| formula | symmetry | case | functional | remark | result |
|---|---|---|---|---|---|
| Nb2AlC MAX phase | P63/mmc | (11-20) surface, 6.2 Å film | PBEsol | - | mean distance to the nearest neighbour 2.246 Å; distance between the film's outermost nuclei 4.548 Å; shortest distance between two atoms 2.042 Å |
| MoWGeSi$_{3}$(010) slab | Amm2 | 4.6 Å slab | PBE | - | mean distance to the nearest neighbour 2.548 Å; distance between the film's outermost nuclei 2.950 Å; shortest distance between two atoms 2.509 Å |
| BiCu(10-10) slab | P6$_{3}$/mmc | 7.5 Å slab | PBEsol | - | mean distance to the nearest neighbour 2.609 Å; distance between the film's outermost nuclei 5.987 Å; shortest distance between two atoms 2.483 Å |
| MoB$_{2}$ | - | (11-20)-oriented slab, roughly 11 Å in thickness, outermost Mo sites occupied by Nb | PBEsol | - | mean distance to the nearest neighbour 1.940 Å; height between the outermost atoms 9.127 Å; distance from a replaced site to the nearest atom of the rest of the film 2.341 Å |
| Cd$_{5}$SSe$_{4}$(11-20) slab | R3m | 4.3 Å slab | PBE | - | mean distance to the nearest neighbour 2.570 Å; distance between the film's outermost nuclei 2.677 Å; shortest distance between two atoms 2.483 Å |
| PdSe2 | Pa-3 | (001) surface, 6.2 Å film | PBE | - | mean distance to the nearest neighbour 2.489 Å; distance between the film's outermost nuclei 4.836 Å; shortest distance between two atoms 2.459 Å |
| TiZrHfSe$_{6}$ | R3 | 2D slab, 2 layers thick | PBE+D3(BJ) | - | mean distance to the nearest neighbour 2.597 Å; height between the outermost atoms 9.177 Å; mean spacing of the layers 6.014 Å |
| 2H-ScCuO$_{2}$(11-20) slab | - | 8.0 Å slab | PBEsol | - | mean distance to the nearest neighbour 1.873 Å; distance between the film's outermost nuclei 6.286 Å; shortest distance between two atoms 1.807 Å |
| pyrite-type IrO$_{2}$(110) slab | - | 5.2 Å slab | PBEsol | doubtful: the cells may differ in a second way, such as a distortion that only some of them made, so their differences needn't come from the stated change | mean distance to the nearest neighbour 1.918 Å; distance between the film's outermost nuclei 4.703 Å; shortest distance between two atoms 1.844 Å |
| MgPbO2 | P4mm | sheet, 1 layer | PBE+D3(BJ) | - | mean distance to the nearest neighbour 2.096 Å; height between the outermost atoms 1.572 Å; lattice constant a 3.973 Å |
| GaPt(110) slab | P2$_{1}$3 | 3.5 Å slab | PBEsol | - | mean distance to the nearest neighbour 2.478 Å; distance between the film's outermost nuclei 3.223 Å; shortest distance between two atoms 2.419 Å |
| Sn$_{3}$TaSe$_{8}$ | C2/m | 2D slab, 2 layers thick | r2SCAN+D3(BJ) | - | mean distance to the nearest neighbour 2.627 Å; height between the outermost atoms 9.461 Å; mean spacing of the layers 6.202 Å |